First-principles data

Sc3Ru5Si (R-3m); DFT-r2SCAN; atomic volume: 16 Å3/atom
NaAlO2 (Pna21); DFT-HSE06; atomic volume: 12 Å3/atom
Hf2Ta4Rh7GeSb5Te (P1); DFT-r2SCAN; atomic volume: 20 Å3/atom
Ta2SiC (P63/mmc); DFT-r2SCAN; atomic volume: 14 Å3/atom
TiV2ZnC2 (R-3m); DFT-r2SCAN; atomic volume: 11 Å3/atom
CuAlTe2 (P21/c); r²SCAN+rVV10; atomic volume: 28 Å3/atom
Ba5Ru2O9I2 (P63/mmc); r²SCAN+rVV10; atomic volume: 22 Å3/atom
PdV2F12 (P21); r²SCAN+U+rVV10; atomic volume: 12 Å3/atom
Sr3Ta5O15 (P4/mbm); DFT-r2SCAN; atomic volume: 13 Å3/atom
Yb2Al47B98 (P6/m); DFT-r2SCAN; atomic volume: 9 Å3/atom
Ni17Rh2O20 (P-1); DFT-r2SCAN; atomic volume: 9 Å3/atom
Cs4AsCl3 (P21); r²SCAN+rVV10; atomic volume: 40 Å3/atom